DFT results

dried amorphous SiO2, with strained, exposed Si and 1.4 free OH per nm², reacted HCOOH (split into CHO2 (on Si) and H (on O)), coverage 0.69 per nm² by r²SCAN on r²SCAN+rVV10 geometries (remark: one small patch, and a learned potential made the glass; the surface is metastable, as it has a lower form; other products may be lower) => change in vacuum level on adsorption (after minus before) -0.18 eV
α-Al2O3 (0001) (hydroxylated, bridging OH: 15.3 nm⁻²), intact adsorbed CF2, surface coverage 0.73 nm⁻² by r²SCAN on r²SCAN+rVV10 geometries => change in vacuum level on adsorption (after minus before) 0.72 eV
Si(100)-(2×1):H with H–Si–Si–H dimers, reacted CO (inserted into a surface Si-Si bond), surface coverage 0.85 nm⁻² by r²SCAN on r²SCAN+rVV10 geometries (remark: other products may be lower) => change in vacuum level on adsorption (after minus before) 0.45 eV
a-HfO2 functionalized with OH at 6.7 groups/nm², intact adsorbed ZrCl4, surface coverage 0.84 nm⁻² by r²SCAN on r²SCAN+rVV10 geometries (remark: one small patch, and a learned potential made the glass; a bond of the surface opens) => change in vacuum level on adsorption (after minus before) 1.23 eV